hybrid DFT (HSE06) predicts that interstitial H near the Al₂O₃–GaAs(001) interface (As-terminated GaAs) (4.4 Å into the amorphous Al2O3 from interface 1, the upper As-terminated (001) face of GaAs against Al2O3, bonded to 1 O at charge +1, bonded to 1 Al at charge -1) (remark: one site in one model; shallow levels aren't counted; its depth differs with its charge) has a thermodynamically stable charge state for EF at the GaAs valence band maximum of 1 e and a q(EF = E_CBM), GaAs of -1 e.